## NbTa3 [Cmcm]
MS-B86bl results
computed band gap: 0.00 eV

## Al4GaN2As3 [I-4m2]
PET-MAD-S 1.6 (machine-learned potential) results
elastic constant C44: 76.26 GPa
Poisson's ratio (Hill average): 0.256
Vickers hardness (empirical estimate): 8.941 GPa
longitudinal speed of sound in a polycrystal: 6.535 km/s
transverse speed of sound in a polycrystal: 3.744 km/s
elastic Debye temperature: 482.4 K

## GaBa2O3Br [P4/nmm], on the lattice of Ba2InO3Br
DFT (r2SCAN) results
hole mass (harmonic mean over directions): 2.245 m_e

## SnPtSe3 [C2/m], +5.4% shear strain between [100] and [010]
rev-vdW-DF2 results
mean electron mass: 0.24 electron masses

## Ni3CoFe6 [P4mm]
SevenNet-l3i5 (machine-learned potential) results
bulk modulus: 93 GPa

## CaCoNiGe2 [I-4m2], -3% biaxial strain in the (001) plane
HSEsol results
computed band gap: 0.00 eV

## MoTa2Ge2Si4 [C2], at 3 GPa
DFT (r2SCAN) results
density of states within about 0.2 eV of the Fermi level: 0.288 states/eV per atom

## Hf8FeCoZn2 [I4/mmm]
DFT (r2SCAN) results
energy of formation: -0.17 eV per atom